We ran DFT (PBE) on Fe<sub>2</sub>Co<sub>2</sub>PtNi (space group Amm2) (-1% biaxial strain in the (001) plane) and found that its density of states within about 0.4 eV of the Fermi level is 0.971 states/eV per atom, its spin polarisation near the Fermi level is -58.36 %, its largest spin moment on one atom is 2.786 μB, its energy relative to the unstrained cell is 1.108 meV/atom and its mean in-plane stress, positive in tension is -1.116 GPa.
When WNb<sub>2</sub>VO<sub>8</sub> (space group Pm) (+3% uniaxial strain along [100], other dimensions held) is calculated with DFT (PBEsol) (remark: doubtful), the density of states within about 0.4 eV of the Fermi level is 0.464 states/eV per atom, the largest spin moment on one atom is 1.276 μB and the energy relative to the unstrained cell is 10.40 meV/atom.
We ran DFT-LDA on VHfSSe<sub>3</sub> (space group P3m1) (spins ferromagnetic) and found that its density of states within about 0.4 eV of the Fermi level is 0.478 states/eV per atom, its spin polarisation near the Fermi level is 37.20 % and its largest spin moment on one atom is 0.940 μB.
We ran LAK on CdPbS2 (space group P4/mmm) and found that its density of states within about 0.4 eV of the Fermi level is 0.166 states/eV per atom.
When Nb2Ti2Se5Te3 (space group Pm) is calculated with r2SCAN meta-GGA, the density of states within about 0.4 eV of the Fermi level is 0.504 states/eV per atom.
We ran DFT (PBEsol) on Hf3CN2 (space group P21/m) (+2% biaxial strain in the (001) plane, other dimensions held) and found that its density of states within about 0.4 eV of the Fermi level is 0.260 states/eV per atom, its energy relative to the unstrained cell is 18.18 meV/atom and its mean in-plane stress, positive in tension is 12.18 GPa.
We ran rev-vdW-DF2 on Ta2TiMoS8 (space group Pmm2) (+0.5% biaxial strain in the (010) plane) and found that its density of states within about 0.4 eV of the Fermi level is 0.628 states/eV per atom, its energy relative to the unstrained cell is 0.615 meV/atom and its mean in-plane stress, positive in tension is 1.153 GPa.
We ran DFT-LDA on TiTa<sub>3</sub>Co<sub>8</sub> (space group P3m1) (-1.5% uniaxial strain along [0001]) and found that its density of states within about 0.4 eV of the Fermi level is 1.369 states/eV per atom, its energy relative to the unstrained cell is 3.383 meV/atom and its uniaxial stress, positive in tension is -5.860 GPa.
We ran DFT (PBE) on TaNbCN (space group Imm2) and found that its density of states within about 0.4 eV of the Fermi level is 0.507 states/eV per atom.
We ran DFT (PBE) on Ta<sub>3</sub>Nb<sub>3</sub>As<sub>2</sub>P<sub>4</sub> (space group Cm) (-2% biaxial strain in the (001) plane) and found that its density of states within about 0.4 eV of the Fermi level is 0.224 states/eV per atom, its energy relative to the unstrained cell is 12.38 meV/atom and its mean in-plane stress, positive in tension is -6.071 GPa.
We ran DFT (PBEsol) on CdMn<sub>2</sub>O<sub>3</sub> (space group C2/m) (spins ferromagnetic) and found that its density of states within about 0.4 eV of the Fermi level is 0.213 states/eV per atom, its spin polarisation near the Fermi level is 37.30 % and its largest spin moment on one atom is 4.445 μB.
When monoclinic Nb6C5 (space group C2/m) is calculated with LAK, the density of states within about 0.4 eV of the Fermi level is 0.327 states/eV per atom.